Simulation summary

According to transition-state theory on optB88-vdW//r²SCAN+rVV10 (no better than guessing on published processes), the initial uptake of (cyclopentadienyl)tris(dimethylamido)hafnium after the inhibitor pyrrole (100 Pa; a layer with a one-molecule gap in each cell wherever it stays) on clean W(110) surface versus an a-SiO<sub>2</sub> surface with 4.1 OH groups per nm² (at 10 Pa precursor) (remark: r2SCAN+rVV10 missed its lab check on sticking probabilities; first steps on ideal surfaces, not a film's selectivity; one patch of a glass that a learned potential made; the slab has a lower form; this approach missed its lab check on selectivity; uptake on SiO2 is rough; uptake on W(110) is rough) has a base-10 logarithm of the uptake rate on W(110) relative to SiO<sub>2</sub> at 150 °C of -4.5, a base-10 logarithm of the uptake rate on W(110) relative to SiO<sub>2</sub> at 250 °C of -5.7 and a base-10 logarithm of the uptake rate on W(110) relative to SiO<sub>2</sub> at 350 °C of -6.6.